Simulation summary

- otherwise hydrogen-covered silicon (110) face, band of the symmetric Ge-H stretch of GeH3 bonded to Si (one mode per cell) at the reacting site before the step GeH3* → GeH* + H2(g) (at two bonded surface atoms (Si-GeH3 and Si-H)), cell covering 1.3 square nanometres: DFT-PBEsol (remark: not checked against measurements) surface-normal component of the infrared intensity per cell 39 km/mol
- α-cristobalite SiO2(101) with 4.9 single silanols per nm², band of the O-H stretch of weakly hydrogen-bonded OH bonded to Si (one mode per cell) at the reacting site before the step O-H* + Hf(NEtMe)4 → O-Hf(NEtMe)3* + HNEtMe, 1.6 nm² cell: DFT-PBEsol (remark: not checked against measurements) surface-normal component of the infrared intensity per cell 15 km/mol
- β-Si3N4(0001) with surface densities of 6.0 nm⁻² for NH2 and 6.0 nm⁻² for NH, band of the Si-H stretch of SiH3 bonded to N (2 modes per cell) at the reacting site after the step N-H* + SiH3(NiPr2) → N-SiH3* + HNiPr2, cell covering 1.5 square nanometres: DFT-PBEsol (remark: not checked against measurements; the product may have lower forms) surface-normal component of the infrared intensity per cell 55 km/mol
- HfO2(-111) (monoclinic, hydroxylated, terminal OH 2.3/nm², bridging OH 2.3/nm²), band of the Hf-O stretch of OH bonded to Hf and Zn (mixed with the skeletal bend at Zn bonded to C and two O; one mode per cell) at the reacting site after the step O-H* + ZnEt2 → O-ZnEt* + C2H6, cell covering 1.3 square nanometres: rev-vdW-DF2 (remark: not checked against measurements; the product may have lower forms) surface-normal component of the infrared intensity per cell 19 km/mol